Compound  Space group  Method  V/N [Å³ per atom]
CaScSi  I4/mmm, tetragonal  r2SCAN meta-GGA  24.4